DFT results

[DFT-r2SCAN] As substituting for Si at the Σ9 (221)[1-10] symmetric tilt grain boundary in fluorite CoSi2, substituting for Si 2.7 Å from the boundary plane, one solute atom per 1.27 nm² (remark: not checked against measurements): ΔE_seg from a substitutional site in bulk CoSi2 (negative = attractive) = 0.06 eV
[DFT-r2SCAN] S substituting for Co at the coincidence interface of Si-terminated CoSi2(111) with N-terminated WC-type TaN(0001), solute coverage 1 atom per 0.86 nm², 7:12 coincidence cell, 10.9° rotation, TaN strained -2.2% and -2.2% (remark: not checked against measurements; an idealized interface, with no sites tried inside the TaN; a lower structure may exist; the clean interface may be only metastable): solute binding energy at the most stable site relative to a substitutional site in bulk CoSi2, negative if bound = -1.14 eV
[DFT-r2SCAN] Mn_Si at the CoSi2(111)/β-Si3N4(0001) coincidence interface (Si-terminated CoSi2), most compressed Si site, solute density 1/0.49 nm⁻², coincidence cell 4:1, twist 0°, ε(Si3N4) = -1.2%, -1.2% (remark: not checked against measurements; an idealized interface, with no sites tried inside the Si3N4; the solute relaxes over 1 Å off that site): ΔE_seg from a substitutional site in bulk CoSi2 (negative = attractive) = 0.23 eV